{"formula": "Au2BaGa2Hf", "sg": "P-6m2, No. 187", "case": "(11-20) surface plane, 4.4-Å-thick slab", "xc": "HISS+SOC", "remark": "doubtful: it includes the strain energy of another functional's geometry", "surface energy [J/m2]": 1.24}
{"formula": "CrIrPt2", "sg": "P4/mmm, No. 123", "case": "neutral C in an interstitial position, cell size N_atoms = 32", "xc": "DFT-r2SCAN", "DOS within ~0.4 eV of E_F [states/eV per atom]": 0.917, "spin polarization around the Fermi energy [%]": 49.87, "cell spin magnetic moment [μ_B]": 20.66, "largest local spin magnetic moment μ_spin [μ_B]": 2.946}
{"formula": "B2FeRh5Ti2", "sg": "P4/mbm, No. 127", "case": "neutral vacancy on the Ti sublattice, cell size N_atoms = 40", "xc": "DFT-HSE06", "DOS within ~0.4 eV of E_F [states/eV per atom]": 0.229, "largest local spin magnetic moment μ_spin [μ_B]": 3.728}
{"formula": "AgCdCsTe2", "sg": "I-4m2, No. 119", "xc": "DFT-HSE06", "calculated band gap [eV]": 1.77}
{"formula": "AlGa3In6P10", "sg": "Pm, No. 6", "xc": "DFT-HSE06", "remark": "doubtful: it includes the strain energy of another functional's geometry", "energy of mixing ΔE_mix (reference states: In3Al2P5 and In3Ga2P5, both in space group R3m) [meV atom⁻¹]": 0.146}
{"formula": "F3Pb", "sg": "Fm-3m, No. 225", "xc": "DFT-r2SCAN", "heat of formation [eV per atom]": -2.29}
{"formula": "AsCuGeSe", "sg": "R3m, No. 160", "case": "(11-20) surface plane, 5.9-Å-thick slab", "xc": "DFT-r2SCAN", "surface energy [J/m2]": 0.57}
{"formula": "Mg2C3", "sg": "C2/m", "case": "Ag substituting for Mg, 1 in 24", "xc": "DFT-r2SCAN", "substitutional energy [eV]": 2.97}